Simulation summary

- ordered Hf0.5Zr0.5O2 (Pc, #7), La–W complex (La_Hf–W_Hf), polar orthorhombic phase, Hf and Zr in alternate (001) planes, charge -2, spin 3/2, about C1 symmetry, nucleus: Hf with 7 O at 2.03 to 2.28 Å, 3.78 Å from the atom with the most spin: HSE06 hybrid DFT (remark: hardly checked against measurements for such a metal; the isotropic part lacks core polarization) principal ¹⁷⁷Hf hyperfine value (smallest in size) 1.49 MHz, principal ¹⁷⁷Hf hyperfine value (middle in size) 1.77 MHz, principal ¹⁷⁷Hf hyperfine value (largest in size) 1.95 MHz
- monoclinic HfO2 (P21/c), C on O's site next to W on Hf's site, charge -1, spin 1/2, on the O site with 4 Hf at a mean 2.20 Å, about C1 symmetry, nucleus: Hf with 6 O at 2.04 to 2.27 Å and 1 C at 2.26 Å, 3.24 Å from the atom with the most spin: HSE06 hybrid DFT (remark: hardly checked against measurements for such a metal; the isotropic part lacks core polarization) principal ¹⁷⁷Hf hyperfine value (smallest in size) -12.5 MHz, principal ¹⁷⁷Hf hyperfine value (middle in size) -12.8 MHz, principal ¹⁷⁷Hf hyperfine value (largest in size) -16.0 MHz
- hafnon (HfSiO4), B–vacancy complex (B_Si–Va_O), charge +2, spin 1/2, about Cs symmetry, nucleus: Hf with 7 O at 2.08 to 2.25 Å, 2.25 Å from the atom with the most spin: HSE06 hybrid DFT (remark: the isotropic part lacks core polarization) principal ¹⁷⁷Hf hyperfine value (smallest in size) -15.7 MHz, principal ¹⁷⁷Hf hyperfine value (middle in size) -15.7 MHz, principal ¹⁷⁷Hf hyperfine value (largest in size) -18.2 MHz